Computed values

We ran r²SCAN on Ba2 Bi1 O6 Ta1 [C2/m] and found that its total (electronic + ionic) dielectric constant is 107.

When Ag1 Ba1 Te3 Y1 [Cmcm] is calculated with r2SCAN and r2SCAN+rVV10, the total (electronic + ionic) dielectric constant is 16.

When Mn1 Se3 Zr1 [P2₁/m] is calculated with r2SCAN+rVV10 and PBEsol+U, the total (electronic + ionic) dielectric constant is 40.

We ran r2SCAN and r2SCAN+rVV10 on S1 Se1 Sn2 [P2₁/m] and found that its total (electronic + ionic) dielectric constant is 29.

We ran r2SCAN+U and PBEsol+U on cerium fluorosulfide [P4/nmm] and found that its total (electronic + ionic) dielectric constant is 20.

We ran r2SCAN+U and PBEsol+U on Mn5 O13 Sr5 [P4/m] and found that its total (electronic + ionic) dielectric constant is 23.

When Ca1 Cu2 La2 O6 [I4/mmm] is calculated with r2SCAN and HSE06, the total (electronic + ionic) dielectric constant is 38.

When NaLi2PO4 [Pnma] is calculated with r²SCAN, the total (electronic + ionic) dielectric constant is 6.

When Mg5 S1 Te4 [P3m1] is calculated with r2SCAN and r2SCAN+rVV10, the total (electronic + ionic) dielectric constant is 7.

We ran r2SCAN and HSE06 on Rb2TcF6 [P-3m1] and found that its total (electronic + ionic) dielectric constant is 6.

When orthorhombic silver aluminate is calculated with r²SCAN, the total (electronic + ionic) dielectric constant is 9.

We ran r2SCAN and r2SCAN+rVV10 on Ag2WSe4 [I-42m] and found that its total (electronic + ionic) dielectric constant is 7.

When calcium gallate [Pna2₁] is calculated with r²SCAN, the total (electronic + ionic) dielectric constant is 12. Measurements on CaGa2O4 (phase not stated) find a static permittivity of 10.6 (ceramic, at microwave frequency, sintered at 1275 C).

We ran r²SCAN on Ba5V3O12F [P63/m] and found that its total (electronic + ionic) dielectric constant is 10.

We ran r²SCAN on AGGS [I-4] and found that its total (electronic + ionic) dielectric constant is 9.

When Ag1 In1 P2 Se6 [P-31c] is calculated with r2SCAN and r2SCAN+rVV10, the total (electronic + ionic) dielectric constant is 13.

When Au1 La3 O6 [P2/m] is calculated with r²SCAN, the total (electronic + ionic) dielectric constant is 18.

We ran r2SCAN and r2SCAN+rVV10 on Hg1 Rb2 Sn1 Te4 [I-42m] and found that its total (electronic + ionic) dielectric constant is 11.

We ran r2SCAN+U and HSE06 on cesium hexafluoromanganate(IV) [Fm-3m] and found that its total (electronic + ionic) dielectric constant is 5.

When Al3 La1 O7 Sr1 [Cmm2] is calculated with r²SCAN, the total (electronic + ionic) dielectric constant is 10.

When Ba2 O6 Ta1 V1 [I4/mmm] is calculated with r2SCAN+U and HSE06, the total (electronic + ionic) dielectric constant is 29.

We ran r2SCAN and r2SCAN+rVV10 on TeF4 [P212121] and found that its total (electronic + ionic) dielectric constant is 11.

We ran r²SCAN on B2 Cr1 O6 [Ibam] (remark: has imaginary modes) and found that its total (electronic + ionic) dielectric constant is 15.

When F6 Ni1 Ti1 [R-3] is calculated with r2SCAN+U and HSE06, the total (electronic + ionic) dielectric constant is 7.

We ran r²SCAN on Ag3 O8 Pd1 Sc3 [C2/m] and found that its total (electronic + ionic) dielectric constant is 12.

When Ba1 Ga2 Ge2 O8 [C2/c] is calculated with r²SCAN, the total (electronic + ionic) dielectric constant is 8. In experiments on Ba1 Ga2 Ge2 O8 (phase not stated), the static permittivity is 7 (ceramic, microwave frequency).

We ran r2SCAN+U and HSE06 on Mn2Si(P2O7)2 [C2/c] and found that its total (electronic + ionic) dielectric constant is 6.

When Ba1 C1 Co1 F2 O3 [P6₃] is calculated with r2SCAN+U and HSE06, the total (electronic + ionic) dielectric constant is 10.

We ran r2SCAN+U and HSE06 on Co2SiO4 [Fd-3m] and found that its total (electronic + ionic) dielectric constant is 9.

When La1 Nb1 O6 Sr2 [P2₁/c] is calculated with r²SCAN, the total (electronic + ionic) dielectric constant is 40. Measurements on Sr(La0.5Nb0.5)O3 (alloy, P21/c) find a static permittivity of 37 (ceramic, microwave).

When S [P3221] is calculated with r2SCAN and r2SCAN+rVV10, the total (electronic + ionic) dielectric constant is 6. In experiments on S (Fddd), the static permittivity is 3.9 (293 K).

We ran r2SCAN and r2SCAN+rVV10 on Ag1 As1 Ba1 [P6₃/mmc] and found that its total (electronic + ionic) dielectric constant is 22.